Simulation summary

Mg2AgLi3C4O12 in P1, #1 / GGA-PBEsol / average electron effective mass 1.34 m_0
W2SSeTe2 in P3m1, #156, neutral v_W defect (next to 3 S and 3 Te), 24 atoms per supercell, pure elements as reference / r²SCAN+rVV10 / formation energy 3.16 eV
TaNbSi2 in Pmm2, #25, Ga_Si defect (next to 2 Nb, 6 Si and 4 Ta), Ga doping level: 12.5% / rev-vdW-DF2 / density of states N(E) averaged over approximately EF ± 0.4 eV 0.446 states/eV per atom
SnHfSr2O6 in I4/m, #87, Sb_Sn defect, sublattice concentration 1/4 / GGA-PBEsol (remark: doubtful) / total spin moment per cell 0.109 Bohr magnetons / maximum spin magnetic moment on a single atom 0.059 Bohr magnetons